oxygen vacancy in amorphous In–Ga–Zn–O (In:Ga:Zn = 1:1:2), Fermi level at the conduction band minimum, against ½O2 | r2SCAN (remark: a learned potential made the glass; not checked against measurements) | standard deviation over sites of the formation energy (charge +2): 0.52 eV
1 ML H(fcc)/Ru(0001), Zr atom (bonded to 4 N, and to 3 Ru of the surface) of intact adsorbed Zr(NMe2)4, coverage 0.99 per nm² | r²SCAN on r²SCAN+rVV10 geometries (remark: partly dissociated, with a bond stretched by over 18%; a bond of the surface opens) | Bader charge of Zr (ground state): 2.27 e | Bader charge of Zr (with the core hole, counting its charge): 2.01 e | adsorbate's gain of Bader electrons with the core hole (which overstates the charge transfer): 0.91
InAl7N8 (space group Cm), O on N's site, an ordered alloy, on the 4b site with 3 Al + 1 In neighbours at a mean 1.92 Å, with the pure elements as reservoirs | HSE06 (remark: a lower state may be missing; not checked against measurements) | formation energy with Fermi level in mid gap: -2.63 eV | most stable charge with Fermi level in mid gap: 1 e | formation energy with Fermi level at valence band top (charge +1): -4.91 eV | formation energy with Fermi level at valence band top (charge 0): -0.69 eV | formation energy with Fermi level at valence band top (charge -1): 3.59 eV
an isolated pair of neutral Be and Al atoms, lowest electronic state found, relative to the separate atoms | scalar-relativistic CCSD(T) (remark: not checked against measurements) | interaction energy (0.05 Å apart): 10733.2 eV | interaction energy (0.07 Å apart): 6875.8 eV | interaction energy (0.1 Å apart): 4114.7 eV | interaction energy (0.125 Å apart): 2896.7 eV | interaction energy (0.15 Å apart): 2134.5 eV | interaction energy (0.2 Å apart): 1283.5 eV
the gas-phase dissociative electron attachment e⁻ + MnS2 → MnS + S⁻ | CCSD(T)//ωB97X-D3(BJ) (remark: not checked against measurements) | thermochemical threshold energy at 0 K: 0.79 eV
VSi₂ (vanadium disilicide) (space group P6₂22), single Si self-diffusion hop by the vacancy mechanism, 2.56 Å jump with fractional vector 0.33, 0.65, 0 | RPBE + a wind-force scattering model (remark: the same calculation in r2SCAN missed its lab check; the calculated sign isn't robust; its sign is often wrong in transition metals) | electron-wind coefficient K, the wind's effective charge times the resistivity (negative if pushed along the electron flow) (current along the jump): -12 μΩ cm
lone Cd atom on a substrate-free pristine 1H-MoSe₂ single layer | r²SCAN+rVV10 (remark: not checked against measurements) | barrier to pass through the sheet from where it lands: 5.13 eV
Co(PF3) adsorbed on Si-terminated CoSi2(111) | rev-vdW-DF2 | shortest bond from adsorbate Co to surface Si: 2.28 Å | shortest bond from adsorbate Co to surface Co: 2.59 Å | Co-P bond length within the adsorbate: 2.06 Å | F-P bond length within the adsorbate: 1.58 Å
O vacancy near the interface of SiO₂ on polar GaN surfaces, 2.5 Å into the amorphous SiO2 from interface 1, the Ga face, (0001), of GaN against SiO2, at a site bonded to 2 Si, Fermi level at the VBM of GaN, against O2 molecules | r2SCAN (remark: one site in one model; not checked against measurements) | formation energy (charge +1): 5.02 eV | formation energy (charge 0): 5.37 eV
HMe-amd adsorbed on Al/Ni-terminated NiAl(110), HMe-amd: N,N'-dimethylacetamidine | r²SCAN+rVV10//rev-vdW-DF2 (remark: the same calculation in rev-vdW-DF2 missed its lab check) | adsorption energy (negative if bound): -1.57 eV | formation energy (against CH4(g), NH3(g) and H2(g)): 3.57 eV
monoclinic hafnia, H–Al complex (Hᵢ–Al_{Hf}), charge +1, spin 1/2, about C1 symmetry, nucleus: Hf with 7 O at 2.03 to 2.20 Å, 2.2 Å from the atom with the most spin | PBEsol on HSE06 geometries (remark: a lower, rearranged state exists) | net spin on the atom (in its Voronoi cell): -0.008 electrons
m-zirconium dioxide, H–F complex (Hᵢ–F_{O}), charge +1, spin 1/2, on the O site with 3 Zr at a mean 2.09 Å, about C1 symmetry, nucleus: F with 3 Zr at 2.21 to 2.29 Å, 1 H at 2.31 Å and 1 O at 2.49 Å, part of the defect, 2.23 Å from the atom with the most spin | DD-PBE0 on HSE06 geometries (remark: this charge is never the stable one) | isotropic ¹⁹F hyperfine coupling a: -1.26 MHz | axial ¹⁹F hyperfine coupling b (A∥ = a + 2b): 4.06 MHz | net spin on the atom (in its Voronoi cell): 0.009 electrons
InGaZnO₄ (amorphous, quench rate = 270 K/ps), Zn atom (bonded to 4 O; 2.63 Å from the defect) at an O vacancy holding one H (charge +1; as H on metal; the missing O was bonded to 1 In, 1 Ga and 2 Zn; nearest metals Ga at 1.9 Å, Zn at 2.0 Å, In at 2.1 Å, Zn at 2.6 Å and Ga at 3.5 Å) | HSE06 on r²SCAN geometries (remark: such values missed their lab check; a learned potential made the glass) | quadrupole coupling C_Q of ⁶⁷Zn: 29.5 MHz
Si(SiH₃)₃–Cl + H₃PO₄ reaction in water (Si–Cl cleavage, cluster model of Si following a halogen etch), 3 further explicit waters, etchant at 1 mol/L, associative path | ωB97M-V/SMD//B3LYP-D4 (remark: this method missed its lab check; rough, as its top isn't a saddle) | Gibbs energy barrier at 25 °C (largest rise from the reactants or any minimum reached first): 69.9 kJ/mol | log10 of the Eyring rate per bond in s⁻¹ (25 °C, 1 mol/L of etchant): 0.6 | log10 of the second-order Eyring rate constant per bond in L mol⁻¹ s⁻¹ (25 °C, dilute limit): 0.6
gaseous Pt(MeCp)Me, name: methyl(methylcyclopentadienyl)platinum | B2GP-PLYP-D3(BJ)//ωB97X-D3(BJ) (remark: not checked against measurements; a ground state's spin is unsure) | vertical ionization energy: 7.45 eV | adiabatic ionization energy: 6.87 eV | vertical electron affinity: 0.86 eV | adiabatic electron affinity (the anion is rearranged): 1.35 eV
one Pt atom on a substrate-free GaS single layer with an isolated S vacancy in the uppermost S plane | rev-vdW-DF2 on r²SCAN+rVV10 geometries (remark: not checked against measurements; the path crosses beside the opening; a trap on the path costs more to leave) | barrier to pass through the sheet from where it lands (from above): 3.41 eV | barrier to pass through the sheet from where it lands (from below): 0.74 eV
diamond (carbon), C-vacancy-assisted migration of C-site Ge, path: the lowest for long-range travel, charge -2 | r2SCAN (remark: this method missed its lab check) | lowest principal value of the saddle's elastic dipole less the ground state's orientation average (positive if it expands the crystal): -23.4 eV | middle principal value of the saddle's elastic dipole less the ground state's orientation average (positive if it expands the crystal): 23.6 eV | highest principal value of the saddle's elastic dipole less the ground state's orientation average (positive if it expands the crystal): 45.6 eV
CoSi (cobalt monosilicide) (space group P2₁3), freestanding 1.75 nm (100) film, 32 atomic layers, both faces Co/Si-terminated and cut 0.87 Å above the next Co/Si layer, 300 K, current along the more conductive in-plane <100> axis, by projection on atomic spheres | r2SCAN (remark: magnetic here, unlike the bulk, perhaps spuriously; functionals differ widely on its moments) | share of the ballistic conductance (layer 7 from the top, Si): 0.5 % | share of the ballistic conductance (layer 8 from the top, Co): 5.2 % | share of the ballistic conductance (layer 9 from the top, Co): 4.8 % | share of the ballistic conductance (layer 10 from the top, Si): 0.2 % | share of the ballistic conductance (layer 11 from the top, Si): 0.2 % | share of the ballistic conductance (layer 12 from the top, Co): 3.5 %
an isolated pair of neutral Ge and Kr atoms, lowest electronic state found, positive if the Kr end is positive | scalar-relativistic r²SCAN | dipole moment (0.25 Å apart): -0.76 D | dipole moment (0.3 Å apart): 4.49 D | dipole moment (0.35 Å apart): 4.03 D | dipole moment (0.4 Å apart): 3.06 D | dipole moment (0.45 Å apart): 1.33 D | dipole moment (0.5 Å apart): 0.83 D
(101) surface of α-cristobalite SiO₂ with a single-silanol density of 4.9 nm⁻², C atom (in C6H16HfN2; bonded to 2 H, N and C; one of 2 alike) of the adsorbed product of the step O-H* + O-Hf(NEtMe)3* → (O)2Hf(NEtMe)2* + HNEtMe (earlier: Hf(NEtMe)4 binds at O-H and loses NEtMe as HNEtMe), coverage 0.61 per nm² | HSE06 ΔSCF on r²SCAN+rVV10 geometries (remark: its lab check passed, but had no case like this; the product may have lower forms) | core-level C 1s binding energy (from the vacuum level of the adsorbate-free surface, calibrated to one measured line): 291.20 eV
reactant complex of the gas-phase reaction Al(CH3CH(CH3)O)(CH3)2 + cyclo[OSiH2OSiH2] → Al(OSiH2OSiH2CH3)(CH3CH(CH3)O)(CH3), singlet; second reactant: a molecular model of a siloxane ring of two Si; surface modeled: silica | r²SCAN-D4//ωB97X-D3(BJ) (remark: not checked against measurements) | enthalpy at 298 K relative to the separated reactants: -78.4 kJ/mol
Si (silicon), Na–Sn complex (Naᵢ–Sn_{Si}), charge +1, atom: Si with 3 Si at 2.31 to 2.42 Å, 1 Na at 2.54 Å and 1 Sn at 2.62 Å, 2.5 Å from the defect | r²SCAN ΔSCF (remark: such values missed their lab check; one k-point can split like atoms by about 0.3 eV; the frozen core may make Si's shifts 10 to 20% too large) | core-level Si 2p binding-energy shift (relative to the perfect crystal): 0.33 eV | initial-state part of the Si 2p shift (relative to the perfect crystal): 0.43 eV | final-state (screening) part of the Si 2p shift (relative to the perfect crystal): -0.10 eV
GaAs (gallium arsenide), C at an interstitial site, charge 0, spin 1, about Cs symmetry, nucleus: Ga with 4 As at 2.41 to 2.44 Å, 3.52 Å from the atom with the most spin, mean of 2 alike | HSE06 (remark: the isotropic part lacks core polarization) | principal ⁶⁹Ga hyperfine value (smallest in size): 53.9 MHz | principal ⁶⁹Ga hyperfine value (middle in size): 54.6 MHz | principal ⁶⁹Ga hyperfine value (largest in size): 71.6 MHz
aqueous cleavage of the Si-O bond of Si(OH)2-O in the ring Si(OH)2O(Si(OH)2O)2 (a cluster model of strained SiO2) by F⁻, 3 further explicit waters, etchant at 1 mol/L, associative path | LC-ωPBE-D3(BJ)/SMD//B3LYP-D4 (remark: this method missed its lab check; the change with temperature is unreliable) | log10 of the Eyring rate per bond in s⁻¹ (80 °C, 1 mol/L of etchant): 3.2
decomposition of adsorbed SiH₃OC(CH₃)(CHC(CH₃)(O)) to adsorbed acetylacetonate and adsorbed SiH₃ on the silicon-terminated (111) surface of NiSi₂, acac: acetylacetonate | RPBE//rev-vdW-DF2 (remark: not checked against measurements; a lower, chelated state may have been missed) | reaction energy (each species adsorbed separately): -0.29 eV
GeS₂ glass, reaction Ge-S + HF → Ge-F + H-S of one molecule with one Ge-S bond, at one 2.27 Å bond picked as typical, with the attacked Ge bonded to 4 S, and the leaving S to 2 Ge at an angle of 82° to the bond | r²SCAN+rVV10 (remark: not checked against measurements; a learned potential made the glass) | energy of the molecule beside the bond before it reacts (relative to the free gas and the empty glass): -0.31 eV
LiF(100), reaction Li* + NMe3(g) → Li(NMe3)* at a top Li atom (originally bonded to 5 F), 1.18 nm² cell | HSE06-D3(BJ)//r²SCAN+rVV10 (remark: not checked against measurements) | reaction energy of the ligand's uptake: -0.69 eV
Ag self-diffusion along the Σ17 (410)[001] symmetric tilt grain boundary in fcc Ag | RPBE (remark: the same calculation in r2SCAN missed its lab check) | activation energy including any defect formation (along [001]): 0.22 eV | activation energy including any defect formation (along [1-40]): 0.62 eV
gas-phase dissociative electron attachment e⁻ + MoCp(CO)2(NO) → Mo(CO)2(NO)⁻ + Cp | PBE0-D3(BJ)//ωB97X-D3(BJ) (remark: not checked against measurements) | thermochemical threshold energy at 0 K: 3.28 eV
gaseous Al(hfac), name: (hexafluoroacetylacetonato)aluminium | ωB97M-V without VV10//ωB97X-D3(BJ) (remark: not checked against measurements) | mean static electronic polarizability: 16.7 Å³
YAG (Y3Al5O12) (space group Ia-3d), interstitial Si | r2SCAN | Bader charge of the Si atom (defect charge +4): 3.28 e | Bader charge of the Si atom (defect charge +2): 1.80 e | Bader charge of the Si atom (defect charge 0): 0.42 e
NiCl₂(10-14), reaction Ni* + DME(g) → Ni(DME)* (DME = 1,2-dimethoxyethane) at a top Ni atom (originally bonded to 5 Cl), 1.44 nm² cell | ωB97M-V//r²SCAN+rVV10 (remark: not checked against measurements) | reaction energy of the ligand's uptake: -1.37 eV